Simulation summary

formula	symmetry	system	theory	a-axis length [angstrom]	unit cell dimension c [angstrom]	calculated density [g/cm^3]	avg. NN distance r_NN [angstrom]	shortest bond length from Li to its first coordination sphere [angstrom]	first-shell Li bond distance (max.) [angstrom]
Li2Fe2PAs	P4mm	+1% biaxial strain in the (110) plane	DFT-PBEsol	3.716	6.046	4.606	2.383	2.665	2.831